DFT results

Pca2_1 ZrO$_2$:(Gd,Ge) with 6.25% Gd and 3.12% Ge on the cation sublattice and 1.56% charge-compensating V_O on the O sublattice, stress-free, one quasi-random Zr29Gd2GeO63 cell / DFT-r2SCAN (remark: not checked against measurements) / B$_H$ 194 GPa / shear modulus (Voigt–Reuss–Hill average) 86 GPa
polar orthorhombic (Pca21) Hf$_{0.5}$Zr$_{0.5}$O$_2$ with Ti on 6.25% of the cation sites, stress-free, one quasi-random Hf15Zr15Ti2O64 cell / DFT-HSE06 (remark: not checked against measurements) / B$_H$ 179 GPa / shear modulus (Voigt–Reuss–Hill average) 104 GPa
Pca2₁ HfO$_2$ with Al on 6.25% and Nb on 6.25% of the cation sites, stress-free, one quasi-random Hf28Al2Nb2O64 cell / r2SCAN+rVV10 (remark: not checked against measurements) / B$_H$ 206 GPa / shear modulus (Voigt–Reuss–Hill average) 110 GPa
polar orthorhombic (Pca21) ZrO$_2$ with Be on 9.38% of the cation sites and compensating vacancies on 4.69% of the O sites, stress-free, one quasi-random Zr29Be3O61 cell / DFT-r2SCAN (remark: not checked against measurements; a more distorted form of the stress-free polar phase is lower) / B$_H$ 189 GPa / shear modulus (Voigt–Reuss–Hill average) 83 GPa
Pca2_1 HfO$_2$:(Al,Ge) with 12.5% Al and 6.25% Ge on the cation sublattice and 3.12% charge-compensating V_O on the O sublattice, stress-free, one quasi-random Hf26Al4Ge2O62 cell / DFT-r2SCAN (remark: not checked against measurements; the polar phase is strongly distorted; uncertain, as one strain is very soft) / B$_H$ 176 GPa / shear modulus (Voigt–Reuss–Hill average) 71 GPa
monoclinic ZrO$_2$, space group P21/c, with In on 6.25% and Ta on 6.25% of cation sites, stress-free, one quasi-random Zr28In2Ta2O64 cell / r2SCAN+rVV10 (remark: not checked against measurements) / B$_H$ 166 GPa / shear modulus (Voigt–Reuss–Hill average) 90 GPa
polar orthorhombic (Pca21) ZrO2 with Sc on 6.25% of the cation sites and F on 3.12% of the anion sites, stress-free, one quasi-random Zr30Sc2O62F2 cell / DFT-r2SCAN (remark: not checked against measurements) / B$_H$ 201 GPa / shear modulus (Voigt–Reuss–Hill average) 104 GPa
Pca2₁ Hf$_{0.5}$Zr$_{0.5}$O$_2$ with Y on 6.25% and Ta on 6.25% of the cation sites, stress-free, one quasi-random Hf14Zr14Y2Ta2O64 cell / DFT-HSE06 (remark: not checked against measurements) / B$_H$ 209 GPa / shear modulus (Voigt–Reuss–Hill average) 110 GPa
polar orthorhombic (Pca21) Hf$_{0.5}$Zr$_{0.5}$O$_2$ with Sb on 6.25% of the cation sites and compensating vacancies on 1.56% of the O sites, stress-free, one quasi-random Hf15Zr15Sb2O63 cell / DFT-PBEsol (remark: not checked against measurements) / B$_H$ 197 GPa / shear modulus (Voigt–Reuss–Hill average) 99 GPa
polar orthorhombic (Pca21) HfO2 with Al on 6.25% of the cation sites and compensating vacancies on 1.56% of the O sites, stress-free, one quasi-random Hf30Al2O63 cell / DFT-PBEsol (remark: not checked against measurements) / B$_H$ 196 GPa / shear modulus (Voigt–Reuss–Hill average) 89 GPa
t-ZrO$_2$:Dy (P42/nmc) with 18.8% Dy on the cation sublattice and 4.69% charge-compensating V_O on the O sublattice, stress-free, one quasi-random Zr26Dy6O61 cell / r2SCAN+rVV10 (remark: not checked against measurements; nearer to cubic than to tetragonal) / B$_H$ 190 GPa / shear modulus (Voigt–Reuss–Hill average) 68 GPa
polar orthorhombic (Pca21) Hf$_{0.5}$Zr$_{0.5}$O$_2$ with Dy on 18.8% of the cation sites and compensating vacancies on 4.69% of the O sites, stress-free, one quasi-random Hf13Zr13Dy6O61 cell / DFT (LDA) (remark: not checked against measurements; the polar phase is strongly distorted; a more distorted form of the stress-free polar phase is lower; uncertain, as one strain is very soft) / B$_H$ 204 GPa / shear modulus (Voigt–Reuss–Hill average) 81 GPa